First-principles data

With DFT-r2SCAN, we obtain for Co3Ga in Fm-3m a net magnetization of 1.25 Bohr magnetons per atom.
Calculations on FeMn$_2$Ni$_8$Pt in Cm, No. 8 (+1.6% biaxial strain in the (100) plane, other dimensions held) with HISS yield a net magnetization of 1.44 Bohr magnetons per atom.
With v2-sregTM, we obtain for MnFe3Si4 in R3 a net magnetization of 0.12 Bohr magnetons per atom.
With vdW-DF-cx, we obtain for RbLi2CrO4 in I-42m (spins alternating (110) planes) a net magnetization of 0.00 Bohr magnetons per atom.